Simulation summary

rev-vdW-DF2 gives solid Pb(C12H28NP2Te2)2 (C12H28NP2Te2 has SMILES CC(C)P(=[Te])(N=P([Te-])(C(C)C)C(C)C)C(C)C) (molecular crystal, space group C2/c, 4 formula units per primitive cell) a mean Pb-Te bond length of 3.114 Å, a min. intermol. H-H dist. of 2.13 Å, a shortest intermolecular C···H distance of 2.70 Å, a shortest intermolecular Te···H distance of 3.03 Å and a shortest intermolecular Pb···Te distance of 3.51 Å.